According to PBE, the (10-10) facet of CrGeTe2 (P-3m1) (t_film = 10.8 Å) has a surface energy of 0.25 J/m².

At the PET-OMAD-S (machine-learned potential) level, the (001) facet of PdSn (Pnma) (t_film = 12.6 Å) shows a surface energy of 1.01 J/m².

At the optB88-vdW level, the (110) facet of Ga2LiRu (Fm-3m) (t_film = 6.4 Å) (remark: doubtful: it includes the strain energy of another functional's geometry) shows a surface energy of 1.12 J/m².

According to PBE, the (100) facet of O4PbSi (Pmn2_1) (t_film = 4.5 Å) (remark: doubtful: it includes the strain energy of another functional's geometry) has a surface energy of 0.77 J/m².

At the PBEsol level, the (110) facet of fluorite cadmium fluoride (t_film = 3.9 Å) (remark: doubtful: it includes the strain energy of another functional's geometry) shows a surface energy of 0.49 J/m².

At the PBEsol level, the (11-20) facet of CSi9 (R3m) (t_film = 7.4 Å) shows a surface energy of 1.17 J/m².

According to PBEsol, the (11-20) surface of HfMoN2 (P-6m2) (8.8 Å film) has a surface energy of 2.39 J/m².

According to MACE-MPA-0 (machine-learned potential), the (100) facet of β-Ni2P2Th (t_film = 6.1 Å) has a surface energy of 1.18 J/m².

According to rigid-ion Morse (force field), the (100) facet of GeO4Si (P-42_1m) (t_film = 6.5 Å) has a surface energy of 1.90 J/m².

At the PBEsol level, the (100) surface of rutile TiO2 (P42/mnm) (4.6 Å film) shows a surface energy of 0.76 J/m². Measurements on TiO2 (rutile, P42/mnm) find a mean surface energy of 2.2 J/m² (calorimetry).

According to MACE-MPA-0 (machine-learned potential), the (11-20) surface of In2AlSb3 (P3m1) (4.5 Å film) has a surface energy of 0.36 J/m².

At the PW91 level, the (001) facet of epsilon-FeSi-type nickel monosilicide (t_film = 9.0 Å) (remark: doubtful: it includes the strain energy of another functional's geometry) shows a surface energy of 0.93 J/m².